Simulation summary

compound & case & method & remark & mean length of the bonds involved in the stretch [Å] \\
\hline
(101)-oriented alpha-cristobalite SiO₂ with 4.9 surface NH₂ sites per nm² & band of the C-H stretch of CH2 bonded to C and N (the lower in wavenumber of 2 such; 5 modes per cell) at the reacting site after the step N-H* + Hf(NEtMe)4 → N-Hf(NEtMe)3* + HNEtMe, 1.6 nm² supercell & DFT-PBEsol & one of several forms of this termination; the product may have lower forms & 1.115 \\